Computed values

We ran ωB97M-V/SMD//B3LYP-D4 with no outer waters on the reaction of [WO(C₆H₄O₂)(C₆H₅O₂)(OH)] with C₆H₆O₂ in water to give [WO(C₆H₄O₂)(C₆H₅O₂)₂] and H₂O (ligand, in any protonation state: catecholate) (remark: not checked against measurements, and ωB97M-V/SMD's mean absolute error on binding constants is 9.3 log units) and found that its log10 of the equilibrium constant at 25 °C is -1.7 and its standard Gibbs energy of reaction at 25 °C is 9.7 kJ/mol.
When the reaction of [Pt(OH)₄(H₂O)₂] with C₃H₄N₂ in water to give [Pt(C₃H₄N₂)(OH)₄(H₂O)] and H₂O (ligand, in any protonation state: imidazole) is calculated with r2SCAN-D4/SMD//B3LYP-D4 with 12 explicit outer waters (remark: not checked against measurements, and ωB97M-V/SMD's mean absolute error on binding constants is 2.5 log units), the log10 of the equilibrium constant at 25 °C is 9.6.
We ran ωB97M-V/SMD//B3LYP-D4 with no outer waters on the reaction of [Ti(H₃SiO₄)(OH)₅]²⁻ with H₄SiO₄ in water to give [TiO(H₃SiO₄)₂(OH)₂]²⁻ plus 2 H₂O (ligand, in any protonation state: silicate) (remark: not checked against measurements, and ωB97M-V/SMD's mean absolute error on binding constants is 9.3 log units) and found that its log10 of the equilibrium constant at 25 °C is 8.6 and its standard Gibbs energy of reaction at 25 °C is -49.3 kJ/mol.
We ran PBE0-D3(BJ)/SMD//B3LYP-D4 with no outer waters on the reaction of [MoO₂(C₆H₅O₂)₂] with C₆H₆O₂ in water to give [MoO(C₆H₄O₂)(C₆H₅O₂)₂] and H₂O (ligand, in any protonation state: catecholate) (remark: not checked against measurements, and ωB97M-V/SMD's mean absolute error on binding constants is 9.3 log units) and found that its log10 of the equilibrium constant at 25 °C is 0.5.
When the reaction of [Pt(OH)₄(H₂O)₂] with C₂H₃N₃ in water to give [Pt(C₂H₃N₃)(OH)₄(H₂O)] and H₂O (ligand, in any protonation state: 1,2,4-triazole) is calculated with ωB97M-V/SMD//B3LYP-D4 with no outer waters (remark: not checked against measurements, and ωB97M-V/SMD's mean absolute error on binding constants is 9.3 log units), the log10 of the equilibrium constant at 25 °C is 7.5 and the standard Gibbs energy of reaction at 25 °C is -42.7 kJ/mol.
When the conversion of [Ge(OH)₄] to [Ge(C₆H₄NO₂)(OH)₃(H₂O)] by uptake of one C₆H₅NO₂ molecule in water (ligand, in any protonation state: picolinate) is calculated with ωB97M-V/SMD//B3LYP-D4 with no outer waters (remark: not checked against measurements, and ωB97M-V/SMD's mean absolute error on binding constants is 9.3 log units), the log10 of the equilibrium constant at 25 °C is -1.3 and the standard Gibbs energy of reaction at 25 °C is 7.2 kJ/mol.
When the reaction [TaO(OH)₄(H₂O)]⁻(aq) + C₂H₄O₃(aq) ⇌ [Ta(C₂H₂O₃)(OH)₄]⁻(aq) + 2 H₂O (ligand, in any protonation state: glycolate) is calculated with ωB97M-V/SMD//B3LYP-D4 with no outer waters (remark: not checked against measurements, and ωB97M-V/SMD's mean absolute error on binding constants is 9.3 log units), the log10 of the equilibrium constant at 25 °C is 11.6 and the standard Gibbs energy of reaction at 25 °C is -66.4 kJ/mol.
When the reaction [TaO(OH)₄(H₂O)]⁻(aq) + C₃H₆O₃(aq) ⇌ [Ta(C₃H₄O₃)(OH)₄]⁻(aq) + 2 H₂O (ligand, in any protonation state: L-lactate) is calculated with r2SCAN-D4/SMD//B3LYP-D4 with 12 explicit outer waters (remark: not checked against measurements, and ωB97M-V/SMD's mean absolute error on binding constants is 2.5 log units), the log10 of the equilibrium constant at 25 °C is 10.1.
When [TeO(H₃SiO₄)(OH)₄]⁻ + H₄SiO₄ = [TeO(H₃SiO₄)₂(OH)₃]⁻ + H₂O (aqueous) (ligand, in any protonation state: silicate) is calculated with ωB97M-V/SMD//B3LYP-D4 with no outer waters (remark: not checked against measurements, and ωB97M-V/SMD's mean absolute error on binding constants is 9.3 log units), the log10 of the equilibrium constant at 25 °C is 0.6 and the standard Gibbs energy of reaction at 25 °C is -3.7 kJ/mol.
When the ligand substitution [Zr(C₂H₅NO₂)(OH)₂(H₂O)₄]²⁺ + C₂H₅NO₂ ⇄ [Zr(C₂H₄NO₂)(C₂H₅NO₂)(OH)(H₂O)₃]²⁺ + 2 H₂O in aqueous medium (ligand, in any protonation state: glycinate) is calculated with r2SCAN-D4/SMD//B3LYP-D4 with no outer waters (remark: not checked against measurements, and ωB97M-V/SMD's mean absolute error on binding constants is 9.3 log units), the log10 of the equilibrium constant at 25 °C is 3.6.
When VO(C₂H₅NO₂)(OH)₂(H₂O)₂+ + C₂H₅NO₂ = VO₂(C₂H₅NO₂)₂(H₂O)+ + 2 H₂O (in water) (ligand, in any protonation state: glycinate) is calculated with ωB97M-V/C-PCM//B3LYP-D4 with no outer waters (remark: not checked against measurements, and ωB97M-V/SMD's mean absolute error on binding constants is 9.3 log units), the log10 of the equilibrium constant at 25 °C is 6.7.
When the aqueous equilibrium [WO3(OH)]⁻ + C6H6O ⇌ [WO2(C6H5O)(OH)2]⁻ (ligand, in any protonation state: phenolate) is calculated with PBE0-D3(BJ)/SMD//B3LYP-D4 with 12 explicit outer waters (remark: not checked against measurements, and ωB97M-V/SMD's mean absolute error on binding constants is 2.5 log units), the log10 of the equilibrium constant at 25 °C is -4.2.
We ran ωB97M-V/C-PCM//B3LYP-D4 with no outer waters on the aqueous equilibrium [TiO(H3PO4)(H2O)4]²⁺ + H3PO4 ⇌ [Ti(H2PO4)(H3PO4)(OH)(H2O)3]²⁺ + H2O (ligand, in any protonation state: phosphate) (remark: not checked against measurements, and ωB97M-V/SMD's mean absolute error on binding constants is 9.3 log units) and found that its log10 of the equilibrium constant at 25 °C is 5.6.
We ran ωB97M-V/SMD//B3LYP-D4 with no outer waters on the aqueous equilibrium [TiO(C6H4O2)(OH)2]²⁻ + C6H6O2 ⇌ [Ti(C6H4O2)2(OH)2]²⁻ + H2O (ligand, in any protonation state: catecholate) (remark: not checked against measurements, and ωB97M-V/SMD's mean absolute error on binding constants is 9.3 log units) and found that its log10 of the equilibrium constant at 25 °C is 9.2 and its standard Gibbs energy of reaction at 25 °C is -52.5 kJ/mol.
We ran LC-ωPBE-D3(BJ)/SMD//B3LYP-D4 with no outer waters on the reaction [TeO(OH)₅]⁻(aq) + C₄H₆O₆(aq) ⇌ [Te(C₄H₃O₆)(OH)₄]⁻(aq) + 2 H₂O (ligand, in any protonation state: L-tartrate) (remark: not checked against measurements, and ωB97M-V/SMD's mean absolute error on binding constants is 9.3 log units) and found that its log10 of the equilibrium constant at 25 °C is 9.8.
When the reaction [Ge(C₃H₂O₄)(OH)₃(H₂O)]⁻(aq) + C₃H₄O₄(aq) ⇌ [Ge(C₃H₂O₄)₂(OH)(H₂O)]⁻(aq) + 2 H₂O (ligand, in any protonation state: malonate) is calculated with ωB97M-V/C-PCM//B3LYP-D4 with no outer waters (remark: not checked against measurements, and ωB97M-V/SMD's mean absolute error on binding constants is 9.3 log units), the log10 of the equilibrium constant at 25 °C is 5.8.